Simulation summary

a-InGaZnO4 (low density, 5.53 g/cc), O atom (bonded to 1 In, 1 Ga and 1 Zn at 1.81 to 2.07 Å), quenched structure 2, no defects | LAK on r²SCAN geometries (remark: such values missed their lab check; a learned potential made the glass) | ¹⁷O quadrupolar coupling constant C_Q: 4.55 MHz